Relaxed structures from a DFT study of these cases:
- a C dangling bond (backed by three Si, a C adatom over a second-layer C) with P in place of the C near the interface of SiO2 on the polar faces of 4H-SiC
- a C dangling bond (backed by three Si, a C adatom over a second-layer C) near the interface of SiO2 on the polar faces of 4H-SiC

They can include metastable forms and reference structures, such as a clean host or a free molecule. Learned potentials proposed many of the starting structures, and made any amorphous part.

A periodic cell (C90H7O63PSi120, charge -2), relaxed in r2SCAN:
281
Lattice="11.0972 0 0 -0.4268 11.089 0 -0.8096 0.6209 25.9901" pbc="T T T"
C 4.066 4.643 0.492
C 4.938 1.642 0.636
C 3.177 7.639 0.621
C 7.966 1.056 0.734
C 1.896 2.394 0.749
C 0.981 5.309 0.727
C 6.166 6.87 0.692
C 8.282 9.036 0.695
C 10.856 0.119 0.752
C 10.018 3.065 0.771
C 7.036 3.901 0.77
C 9.187 6.074 0.808
C 0.189 8.297 0.796
C 5.309 9.825 0.779
C 2.321 10.573 0.751
Si 3.636 2.907 1.232
Si 2.768 5.863 1.171
Si 6.594 2.188 1.347
Si 5.737 5.136 1.297
Si 4.885 8.092 1.336
Si 1.9 8.83 1.337
Si 7.04 10.33 1.277
Si 1.461 0.676 1.378
Si 0.611 3.581 1.384
Si 8.741 4.325 1.381
Si -0.222 6.595 1.434
Si 7.858 7.33 1.351
Si 9.987 9.509 1.375
Si 4.038 11.054 1.358
Si 9.646 1.374 1.492
C 2.758 5.845 3.12
C 6.595 2.154 3.228
C 3.621 2.902 3.161
C 5.731 5.115 3.193
C 7.879 7.321 3.231
C 4.882 8.077 3.214
C 1.91 8.806 3.224
C 7.039 10.311 3.189
C 4.039 11.042 3.234
C 1.473 0.669 3.256
C 9.604 1.395 3.325
C 0.621 3.613 3.256
C 8.739 4.357 3.254
C -0.22 6.578 3.282
C 10.003 9.528 3.256
Si 5.312 3.386 3.833
Si 2.338 4.126 3.82
Si 4.452 6.344 3.815
Si 1.5 7.068 3.848
Si 6.593 8.573 3.832
Si 6.178 0.427 3.857
Si 3.186 1.178 3.853
Si 0.212 1.897 3.906
Si 8.298 2.629 3.888
Si 10.451 4.845 3.886
Si 7.44 5.593 3.852
Si 9.585 7.806 3.882
Si 3.612 9.309 3.86
Si 0.625 10.026 3.874
Si 8.726 10.758 3.892
C 5.311 3.366 5.741
C 2.343 4.109 5.733
C 7.442 5.583 5.744
C 4.453 6.327 5.725
C 1.492 7.059 5.743
C 6.591 8.549 5.736
C 6.169 0.405 5.752
C 3.185 1.155 5.757
C 0.2 1.883 5.789
C 8.297 2.621 5.769
C 10.441 4.837 5.767
C 9.584 7.794 5.767
C 3.607 9.287 5.754
C 0.622 10.015 5.77
C 8.724 10.744 5.776
Si 1.484 0.657 6.398
Si 9.579 1.387 6.386
Si 6.588 2.128 6.379
Si 3.612 2.879 6.381
Si 0.64 3.617 6.381
Si 8.726 4.35 6.372
Si 5.732 5.098 6.361
Si 2.76 5.832 6.377
Si -0.216 6.567 6.371
Si 7.865 7.315 6.364
Si 4.885 8.055 6.368
Si 1.909 8.786 6.383
Si 10.011 9.521 6.393
Si 7.015 10.268 6.392
Si 4.037 11.011 6.385
C 7.869 7.331 8.247
C 1.484 0.67 8.291
C 9.581 1.398 8.266
C 6.586 2.131 8.27
C 3.618 2.888 8.286
C 0.644 3.628 8.265
C 8.734 4.359 8.256
C 5.734 5.112 8.251
C 2.765 5.843 8.28
C -0.212 6.583 8.254
C 4.89 8.067 8.268
C 1.912 8.797 8.279
C 10.015 9.539 8.28
C 7.019 10.28 8.287
C 4.039 11.023 8.287
Si 9.165 6.11 8.843
Si 7.878 0.92 8.916
Si 4.886 1.655 8.94
Si 1.915 2.403 8.92
Si 10.037 3.117 8.866
Si 7.003 3.864 8.853
Si 4.04 4.612 8.918
Si 1.058 5.35 8.907
Si 6.167 6.836 8.891
Si 3.194 7.568 8.915
Si 0.203 8.308 8.898
Si 8.302 9.052 8.902
Si 5.314 9.788 8.92
Si 2.337 10.526 8.914
Si -0.658 11.27 8.906
C 10.05 3.118 10.738
C 7.003 3.867 10.717
C 9.167 6.125 10.704
C 7.886 0.937 10.832
C 1.921 2.42 10.828
C 4.045 4.623 10.826
C 1.062 5.357 10.819
C 6.173 6.845 10.792
C 3.2 7.583 10.826
C 0.204 8.314 10.789
C 8.304 9.065 10.798
C 5.317 9.798 10.831
C 2.336 10.538 10.808
C -0.656 11.284 10.798
C 4.888 1.661 10.869
Si 8.739 4.369 11.178
Si 1.48 0.688 11.411
Si 5.773 5.105 11.399
Si -0.247 6.58 11.395
Si 7.889 7.32 11.391
Si 1.904 8.813 11.42
Si 10.021 9.554 11.397
Si 7.028 10.292 11.445
Si 9.603 1.431 11.453
Si 6.606 2.176 11.455
Si 3.614 2.912 11.5
Si 0.618 3.628 11.454
Si 2.773 5.856 11.455
Si 4.908 8.07 11.468
Si 4.028 11.011 11.48
C 8.743 4.347 12.933
C 1.486 0.678 13.273
C 5.807 5.09 13.281
C -0.266 6.553 13.288
C 7.901 7.295 13.286
C 1.885 8.803 13.302
C 10.024 9.561 13.273
C 7.023 10.288 13.343
C 9.598 1.439 13.422
C 6.617 2.173 13.388
C 0.592 3.625 13.396
C 2.785 5.864 13.367
C 4.92 8.061 13.419
C 4.024 10.983 13.411
C 3.592 2.922 13.472
Si 7.599 5.494 13.821
Si 9.604 7.82 13.843
Si 8.355 2.812 13.911
Si 10.276 4.819 13.861
Si 4.548 6.306 13.929
Si 1.428 7.081 13.899
Si 0.623 10.049 13.89
Si 8.737 10.776 13.936
Si 6.17 0.432 13.973
Si 3.168 1.151 13.967
Si 0.233 1.879 13.98
Si 5.354 3.417 13.965
Si 2.26 4.196 14.04
Si 6.661 8.539 13.968
Si 3.56 9.223 14.037
H 1.257 7.147 15.346
O 9.543 7.945 15.483
O 0.67 10.216 15.544
O 6.046 0.459 15.596
O 2.957 1.032 15.605
O 5.501 3.626 15.61
P 8.776 4.424 15.636
O 4.77 6.164 15.569
O 6.987 8.566 15.609
O 8.742 10.515 15.576
O 0.425 1.668 15.653
O 2.002 4.471 15.665
O 3.326 8.951 15.665
Si 8.489 9.001 16.134
Si 1.524 0.555 16.22
Si 5.175 4.916 16.533
H 10.348 1.807 17.061
Si 2.39 5.132 17.097
O 2.431 6.75 17.108
Si 3.068 8.246 17.113
Si 6.186 0.764 17.158
O 7.401 1.8 17.372
O 3.867 4.566 17.426
O 6.241 5.293 17.689
O 8.749 8.94 17.707
O 4.843 1.468 17.757
O 4.527 8.171 17.799
O 1.214 11.51 17.827
O 9.992 1.576 17.932
O 6.038 10.415 17.871
O 2.083 9.107 18.075
O 1.484 4.592 18.328
Si 8.578 2.142 18.425
Si 5.553 9.075 18.642
O 8.655 3.735 18.711
O 8.912 6.479 18.763
Si 1.465 10.333 18.937
Si 8.371 7.996 18.958
O 6.76 8.089 19.064
Si 4.516 2.226 19.156
O 2.947 2.597 19.291
Si 5.829 5.057 19.277
O 5.441 3.498 19.444
Si 8.64 5.093 19.577
O 0.045 10.028 19.64
Si 1.846 3.715 19.655
H 4.764 5.946 19.731
O 8.173 1.341 19.777
O 4.817 9.557 19.984
O 0.469 3.045 20.187
O 7.151 5.281 20.191
O 2.481 10.676 20.176
O 4.939 1.171 20.298
O 9.025 8.622 20.285
O 9.746 4.921 20.74
Si 4.035 10.771 20.682
Si -1.003 9.7 20.829
O 2.42 4.644 20.882
Si 8.666 1.145 21.296
Si -0.555 3.629 21.318
O 9.285 10.994 21.365
O 9.483 2.488 21.712
O 1.05 6.687 21.752
O -0.205 9.019 22.058
O 7.339 0.92 22.211
Si 1.648 5.24 22.189
O 4.51 10.668 22.226
O 0.407 4.208 22.51
Si 0.208 7.636 22.763
Si 5.612 11.522 23.079
O 9.971 6.812 23.204
O 2.535 5.507 23.507
O 5.209 1.576 23.821
O 1.166 7.922 24.036
O 8.854 4.469 24.08
O 4.123 3.71 24.207
O 9.761 2.039 24.304
O 5.079 6.007 24.293
O 3.946 8.205 24.263
O 6.681 8.257 24.264
O 2.384 10.131 24.319
O 8.704 10.391 24.318
O 6.155 10.653 24.308
O 0.001 11.249 24.323
O 2.618 1.598 24.352
Si 9.597 5.888 24.476
Si 3.687 5.182 24.615
Si 4.072 2.217 24.755
Si 5.326 7.524 24.822
Si 2.452 8.58 24.773
Si 7.32 9.678 24.841
Si 1.5 11.333 24.906
Si 9.634 11.636 24.888
Si 8.8 3.135 25.044
O 7.443 2.162 25.313
O -0.084 5.685 25.279
O 8.549 6.775 25.344
H 1.005 3.029 25.645
H 6.261 4.508 25.666
H -0.643 8.871 25.691
H 4.466 10.458 25.677

A periodic cell (C90H7O63PSi120, charge -1, net moment 1 μB), relaxed in r2SCAN:
281
Lattice="11.0972 0 0 -0.4268 11.089 0 -0.8096 0.6209 25.9901" pbc="T T T"
C 4.064 4.631 0.502
C 4.934 1.63 0.643
C 3.173 7.621 0.621
C 7.963 1.037 0.73
C 0.975 5.298 0.723
C 6.16 6.858 0.695
C 8.277 9.023 0.695
C 10.853 0.108 0.756
C 1.888 2.379 0.753
C 10.016 3.048 0.779
C 7.036 3.886 0.771
C 9.186 6.063 0.81
C 0.185 8.285 0.795
C 5.306 9.812 0.777
C 2.32 10.556 0.752
Si 3.628 2.895 1.232
Si 2.757 5.849 1.169
Si 6.599 2.171 1.344
Si 5.741 5.126 1.292
Si 7.856 7.317 1.348
Si 4.88 8.081 1.329
Si 1.898 8.814 1.338
Si 7.035 10.317 1.267
Si 1.461 0.658 1.374
Si 0.608 3.576 1.38
Si 8.74 4.314 1.387
Si -0.223 6.581 1.432
Si 9.984 9.495 1.371
Si 4.036 11.038 1.358
Si 9.636 1.361 1.49
C 2.754 5.84 3.122
C 6.598 2.148 3.229
C 3.623 2.896 3.157
C 5.732 5.108 3.19
C 7.879 7.315 3.228
C 4.882 8.068 3.211
C 1.908 8.801 3.224
C 7.037 10.309 3.186
C 4.038 11.032 3.234
C 1.471 0.666 3.252
C 9.605 1.386 3.323
C 0.621 3.606 3.256
C 8.739 4.353 3.258
C -0.218 6.568 3.283
C 10.002 9.517 3.251
Si 5.314 3.384 3.842
Si 2.343 4.122 3.821
Si 4.453 6.337 3.824
Si 6.596 8.567 3.836
Si 6.175 0.427 3.859
Si 3.188 1.175 3.852
Si 0.213 1.893 3.918
Si 8.302 2.63 3.89
Si 10.448 4.84 3.892
Si 7.442 5.591 3.856
Si 1.499 7.068 3.851
Si 9.585 7.8 3.886
Si 3.611 9.303 3.861
Si 0.623 10.023 3.875
Si 8.73 10.749 3.896
C 6.175 0.418 5.749
C 5.317 3.379 5.74
C 2.344 4.123 5.73
C 7.447 5.593 5.745
C 4.459 6.339 5.726
C 1.495 7.069 5.745
C 6.597 8.561 5.733
C 3.19 1.171 5.75
C 0.204 1.896 5.788
C 8.301 2.631 5.767
C 10.445 4.846 5.768
C 9.588 7.804 5.765
C 3.613 9.3 5.751
C 0.627 10.028 5.764
C 8.729 10.756 5.773
Si 1.488 0.668 6.399
Si 9.583 1.398 6.393
Si 6.59 2.139 6.386
Si 3.616 2.892 6.387
Si 0.64 3.626 6.389
Si 8.731 4.359 6.383
Si 5.736 5.107 6.37
Si 2.767 5.841 6.385
Si -0.216 6.574 6.38
Si 7.872 7.322 6.372
Si 4.89 8.064 6.373
Si 1.913 8.796 6.386
Si 10.015 9.53 6.394
Si 7.02 10.277 6.395
Si 4.042 11.024 6.387
C 7.872 7.327 8.247
C 1.488 0.673 8.279
C 9.583 1.399 8.261
C 6.586 2.134 8.266
C 3.616 2.889 8.279
C 0.642 3.628 8.264
C 8.734 4.357 8.254
C 5.737 5.109 8.252
C 2.766 5.841 8.277
C -0.214 6.578 8.254
C 4.893 8.063 8.262
C 1.914 8.797 8.27
C 10.017 9.536 8.266
C 7.019 10.28 8.278
C 4.041 11.02 8.275
Si 7.878 0.918 8.921
Si 4.882 1.652 8.939
Si 1.913 2.404 8.928
Si 10.034 3.118 8.883
Si 7.009 3.862 8.872
Si 4.043 4.609 8.926
Si 1.059 5.346 8.918
Si 9.163 6.098 8.863
Si 6.17 6.831 8.9
Si 3.194 7.567 8.919
Si 0.203 8.304 8.896
Si 8.304 9.049 8.901
Si 5.314 9.785 8.922
Si 2.337 10.525 8.912
Si -0.654 11.266 8.9
C 10.044 3.109 10.749
C 7.002 3.854 10.729
C 9.161 6.096 10.72
C 7.881 0.922 10.816
C 4.875 1.648 10.848
C 1.911 2.415 10.827
C 4.049 4.612 10.829
C 1.062 5.346 10.816
C 6.171 6.835 10.79
C 3.199 7.571 10.82
C 0.201 8.302 10.773
C 8.304 9.053 10.784
C 5.314 9.786 10.823
C 2.333 10.526 10.795
C -0.654 11.273 10.772
Si 8.731 4.339 11.261
Si 1.476 0.678 11.405
Si 5.782 5.1 11.421
Si -0.244 6.572 11.395
Si 7.889 7.313 11.396
Si 1.9 8.803 11.417
Si 10.023 9.551 11.386
Si 7.027 10.285 11.441
Si 9.597 1.416 11.456
Si 6.602 2.157 11.461
Si 3.608 2.901 11.503
Si 0.609 3.629 11.475
Si 2.771 5.845 11.461
Si 4.907 8.064 11.472
Si 4.024 11.002 11.478
C 8.728 4.299 13.024
C 10.029 9.561 13.248
C 1.485 0.684 13.259
C 6.583 2.151 13.344
C 5.822 5.101 13.297
C -0.259 6.563 13.262
C 7.907 7.311 13.265
C 1.885 8.805 13.29
C 7.022 10.291 13.328
C 9.615 1.408 13.362
C 0.582 3.638 13.413
C 2.788 5.865 13.364
C 4.923 8.062 13.415
C 4.015 10.977 13.401
C 3.594 2.925 13.46
Si 9.612 7.825 13.841
Si 10.251 4.855 13.925
Si 7.641 5.517 13.893
Si 4.555 6.303 13.938
Si 1.425 7.083 13.887
Si 0.62 10.053 13.879
Si 8.745 10.778 13.914
Si 6.159 0.436 13.96
Si 3.166 1.154 13.96
Si 0.217 1.879 13.975
Si 8.337 2.727 14.019
Si 5.365 3.412 13.963
Si 2.257 4.194 14.041
Si 6.673 8.545 13.961
Si 3.557 9.222 14.032
H 1.254 7.149 15.334
O 9.59 8.031 15.465
O 0.673 10.22 15.528
O 6.04 0.462 15.583
O 2.95 1.039 15.593
O 0.416 1.664 15.639
O 5.492 3.62 15.604
O 4.772 6.167 15.574
O 7.006 8.578 15.597
O 8.734 10.552 15.556
O 2.003 4.478 15.662
O 3.319 8.948 15.654
P 8.909 4.973 15.763
Si 8.502 9.038 16.125
Si 1.517 0.559 16.211
Si 5.178 4.91 16.53
H 10.304 1.797 17.017
Si 6.175 0.771 17.146
Si 2.389 5.133 17.097
O 2.426 6.751 17.101
Si 3.06 8.247 17.107
O 7.368 1.82 17.39
O 3.866 4.565 17.422
O 6.243 5.288 17.684
O 8.752 8.968 17.7
O 1.636 0.425 17.817
O 4.822 1.458 17.75
O 4.517 8.18 17.794
O 9.974 1.575 17.9
O 6.032 10.422 17.859
O 2.071 9.11 18.064
O 1.487 4.592 18.331
Si 8.573 2.161 18.403
Si 5.553 9.08 18.629
O 8.677 3.757 18.672
O 8.932 6.513 18.795
Si 8.371 8.022 18.95
Si 1.464 10.338 18.927
O 6.759 8.092 19.043
Si 4.517 2.224 19.149
O 2.948 2.593 19.301
Si 5.836 5.053 19.271
O 5.442 3.495 19.438
Si 8.652 5.106 19.556
O 0.05 10.04 19.648
Si 1.848 3.711 19.653
H 4.775 5.943 19.733
O 8.189 1.375 19.777
O 4.832 9.559 19.984
O 0.474 3.041 20.197
O 7.162 5.27 20.18
O 2.488 10.677 20.163
O 4.948 1.173 20.296
O 9 8.668 20.284
O 9.75 4.923 20.73
Si 4.04 10.773 20.666
Si 10.089 9.722 20.825
O 2.417 4.644 20.887
Si 8.673 1.166 21.29
Si -0.557 3.635 21.313
O 9.299 11.021 21.383
O 9.481 2.505 21.738
O 1.053 6.696 21.757
O -0.223 9.024 22.062
O 7.346 0.924 22.216
Si 1.642 5.242 22.183
O 4.503 10.673 22.222
O 0.397 4.221 22.516
Si 0.196 7.641 22.752
Si 5.615 11.517 23.062
O 9.965 6.807 23.207
O 2.528 5.509 23.514
O 5.222 1.565 23.838
O 1.144 7.921 24.044
O 8.837 4.461 24.097
O 4.11 3.698 24.222
O 9.774 2.032 24.316
O 5.081 5.986 24.308
O 3.939 8.179 24.265
O 6.681 8.239 24.276
O 2.393 10.115 24.332
O 8.706 10.376 24.331
O 6.153 10.641 24.299
O 0.002 11.23 24.33
O 2.621 1.582 24.364
Si 9.595 5.879 24.469
Si 3.679 5.173 24.607
Si 4.075 2.202 24.751
Si 5.323 7.509 24.818
Si 2.444 8.559 24.763
Si 7.314 9.668 24.832
Si 1.501 11.316 24.901
Si 9.635 11.623 24.882
Si 8.804 3.121 25.042
O 7.452 2.138 25.32
O -0.089 5.665 25.282
O 8.551 6.762 25.352
H 0.998 3.013 25.648
H 6.258 4.495 25.667
H -0.644 8.858 25.69
H 4.465 10.443 25.675

A periodic cell (C90H7O63PSi120, charge +4), relaxed in r2SCAN:
281
Lattice="11.0972 0 0 -0.4268 11.089 0 -0.8096 0.6209 25.9901" pbc="T T T"
C 4.052 4.632 0.491
C 4.929 1.631 0.634
C 3.173 7.625 0.608
C 10.853 0.107 0.746
C 7.966 1.04 0.704
C 1.883 2.383 0.744
C 0.953 5.279 0.682
C 6.168 6.856 0.685
C 8.283 9.026 0.686
C 2.319 10.563 0.739
C 10.006 3.04 0.764
C 7.023 3.881 0.762
C 9.203 6.043 0.764
C 0.193 8.289 0.784
C 5.304 9.813 0.765
Si 3.621 2.903 1.224
Si 2.758 5.872 1.165
Si 6.577 2.173 1.339
Si 5.727 5.133 1.285
Si 7.841 7.347 1.35
Si 4.875 8.09 1.321
Si 1.904 8.831 1.331
Si 7.023 10.325 1.257
Si 4.027 11.047 1.348
Si 1.455 0.661 1.365
Si 0.586 3.565 1.379
Si 8.726 4.301 1.38
Si -0.225 6.62 1.444
Si 9.978 9.51 1.369
Si 9.63 1.361 1.487
C 2.745 5.839 3.117
C 1.469 0.667 3.248
C 6.599 2.143 3.225
C 3.62 2.894 3.154
C 5.728 5.105 3.187
C 7.884 7.31 3.224
C 4.882 8.065 3.206
C 1.908 8.802 3.22
C 7.039 10.307 3.181
C 4.038 11.03 3.23
C 9.602 1.385 3.322
C 0.615 3.607 3.252
C 8.735 4.353 3.252
C -0.221 6.566 3.278
C 10.004 9.517 3.25
Si 3.183 1.177 3.849
Si 5.305 3.384 3.839
Si 2.337 4.122 3.818
Si 4.448 6.338 3.823
Si 6.588 8.572 3.835
Si 6.167 0.428 3.861
Si 0.209 1.893 3.918
Si 8.296 2.63 3.891
Si 10.44 4.839 3.892
Si 7.434 5.589 3.856
Si 1.501 7.078 3.854
Si 9.579 7.811 3.894
Si 3.607 9.308 3.861
Si 0.621 10.029 3.875
Si 8.725 10.753 3.897
C 3.186 1.167 5.75
C 5.315 3.375 5.74
C 2.338 4.12 5.732
C 7.444 5.59 5.75
C 4.456 6.335 5.727
C 1.49 7.069 5.747
C 6.596 8.558 5.734
C 6.174 0.416 5.754
C 0.202 1.895 5.792
C 8.299 2.631 5.774
C 10.441 4.846 5.772
C 9.586 7.803 5.771
C 3.611 9.298 5.751
C 0.625 10.026 5.766
C 8.728 10.756 5.779
Si 1.487 0.663 6.398
Si 9.585 1.397 6.396
Si 6.59 2.138 6.388
Si 3.613 2.885 6.38
Si 0.636 3.621 6.391
Si 8.73 4.356 6.384
Si 5.735 5.099 6.37
Si 2.763 5.836 6.38
Si -0.218 6.571 6.383
Si 7.872 7.318 6.374
Si 4.887 8.06 6.369
Si 1.911 8.794 6.387
Si 10.017 9.53 6.396
Si 7.02 10.274 6.394
Si 4.04 11.02 6.386
C 1.483 0.667 8.286
C 9.581 1.401 8.28
C 6.586 2.135 8.282
C 3.613 2.882 8.278
C 0.634 3.623 8.281
C 8.732 4.356 8.272
C 5.735 5.102 8.264
C 2.76 5.839 8.276
C -0.22 6.576 8.268
C 7.872 7.323 8.259
C 4.888 8.062 8.261
C 1.91 8.794 8.274
C 10.015 9.536 8.277
C 7.017 10.277 8.283
C 4.037 11.018 8.281
Si 7.876 0.911 8.917
Si 4.88 1.647 8.934
Si 1.914 2.393 8.919
Si 10.026 3.119 8.89
Si 7.014 3.86 8.876
Si 4.031 4.602 8.912
Si 1.059 5.344 8.912
Si 9.161 6.094 8.865
Si 6.162 6.832 8.889
Si 3.191 7.563 8.914
Si 0.203 8.303 8.896
Si 8.302 9.048 8.898
Si 5.31 9.781 8.918
Si 2.335 10.519 8.912
Si -0.656 11.263 8.904
C 7.88 0.916 10.828
C 1.915 2.399 10.824
C 10.028 3.116 10.804
C 7.016 3.855 10.773
C 4.03 4.602 10.819
C 1.058 5.341 10.823
C 9.157 6.092 10.758
C 6.163 6.833 10.785
C 3.194 7.566 10.82
C 0.199 8.3 10.785
C 8.303 9.053 10.791
C 5.31 9.783 10.823
C 2.33 10.521 10.799
C -0.658 11.269 10.795
C 4.874 1.646 10.863
Si 8.732 4.359 11.264
Si 1.481 0.667 11.413
Si 9.595 1.393 11.44
Si 6.589 2.137 11.437
Si 0.637 3.613 11.443
Si 5.743 5.102 11.371
Si -0.232 6.579 11.383
Si 7.871 7.327 11.369
Si 1.903 8.802 11.422
Si 10.02 9.54 11.398
Si 7.015 10.273 11.441
Si 3.603 2.896 11.504
Si 2.769 5.848 11.459
Si 4.895 8.066 11.469
Si 4.018 10.99 11.482
C 8.737 4.339 13.177
C 5.759 5.085 13.25
C 1.482 0.672 13.266
C -0.251 6.571 13.286
C 7.892 7.324 13.265
C 1.883 8.804 13.294
C 10.026 9.543 13.266
C 7.018 10.28 13.328
C 9.611 1.395 13.418
C 6.58 2.137 13.37
C 0.624 3.598 13.391
C 2.779 5.862 13.366
C 4.913 8.061 13.409
C 4.01 10.97 13.4
C 3.595 2.913 13.47
Si 7.451 5.61 13.707
Si 8.298 2.619 13.819
Si 10.445 4.854 13.783
Si 4.519 6.323 13.944
Si 1.454 7.101 13.921
Si 9.602 7.826 13.866
Si 0.626 10.044 13.903
Si 8.733 10.727 13.943
Si 6.141 0.386 13.983
Si 3.166 1.136 13.98
Si 0.25 1.851 14.013
Si 5.338 3.405 13.982
Si 6.635 8.558 13.985
Si 2.29 4.193 14.069
Si 3.55 9.218 14.056
P 8.717 4.405 15.259
H 1.249 7.152 15.361
O 9.519 7.922 15.487
O 0.667 10.216 15.54
O 6.052 0.412 15.585
O 2.96 1.021 15.602
O 5.552 3.639 15.59
O 4.801 6.159 15.551
O 6.985 8.557 15.601
O 8.74 10.5 15.566
O 0.441 1.663 15.659
O 1.967 4.482 15.66
O 3.318 8.92 15.656
Si 8.48 8.999 16.164
Si 1.54 0.539 16.252
Si 5.182 4.915 16.542
Si 2.385 5.119 17.121
O 2.437 6.733 17.089
Si 3.076 8.232 17.137
Si 6.231 0.716 17.161
H 10.46 1.771 17.182
O 7.47 1.747 17.276
O 3.868 4.539 17.386
O 6.279 5.285 17.65
O 4.898 1.433 17.743
O 8.759 8.961 17.718
O 4.546 8.155 17.783
O 1.228 11.506 17.841
O 6.095 10.37 17.859
O 10.017 1.493 17.992
O 2.084 9.103 18.063
O 1.492 4.547 18.334
Si 8.605 2.154 18.362
O 8.741 3.792 18.363
O 8.97 6.476 18.643
Si 5.584 9.037 18.647
Si 8.399 7.967 18.947
O 6.786 8.033 19.043
Si 1.475 10.317 18.956
Si 4.577 2.194 19.148
O 3.019 2.591 19.275
Si 5.914 5.018 19.261
O 5.518 3.462 19.382
Si 8.74 5.056 19.404
O 0.052 10.011 19.637
Si 1.897 3.672 19.664
H 4.868 5.911 19.749
O 8.124 1.534 19.775
O 4.852 9.531 19.982
O 7.285 5.187 20.1
O 0.566 2.937 20.22
O 2.504 10.655 20.176
O 4.987 1.139 20.291
O 9.059 8.552 20.284
O 9.846 4.815 20.546
Si 4.058 10.745 20.669
Si 10.075 9.697 20.8
O 2.433 4.649 20.874
Si 8.651 1.184 21.26
Si -0.501 3.574 21.272
O 9.21 10.985 21.262
O 9.528 2.469 21.74
O 1.058 6.72 21.737
O -0.241 9.061 22.078
O 7.345 0.939 22.212
Si 1.64 5.26 22.151
O 4.512 10.651 22.226
O 0.386 4.245 22.483
Si 0.198 7.665 22.724
Si 5.618 11.513 23.047
O 9.964 6.81 23.173
O 2.51 5.515 23.506
O 5.224 1.55 23.844
O 1.133 7.93 24.037
O 8.816 4.464 24.092
O 4.121 3.703 24.219
O 9.756 2.025 24.31
O 5.085 5.983 24.307
O 3.947 8.185 24.259
O 6.709 8.218 24.285
O 2.409 10.126 24.329
O 8.719 10.359 24.324
O 6.158 10.635 24.293
O 0.003 11.229 24.319
O 2.608 1.601 24.361
Si 9.583 5.875 24.407
Si 3.674 5.178 24.571
Si 4.072 2.203 24.724
Si 2.445 8.565 24.729
Si 5.327 7.508 24.791
Si 7.32 9.666 24.805
Si 1.504 11.324 24.873
Si 9.636 11.615 24.857
Si 8.79 3.114 25.018
O 7.434 2.131 25.322
O -0.117 5.727 25.287
O 8.579 6.768 25.359
H 0.991 3.018 25.638
H 6.244 4.485 25.657
H -0.639 8.857 25.679
H 4.466 10.444 25.661
